CaCoO in P42/mmc by optB88-vdW -> magnetization M 0.33 Bohr magnetons per atom
LuSc2CuO6 in P-1 by PBEsol (remark: doubtful) -> electron band mass 1.63 m₀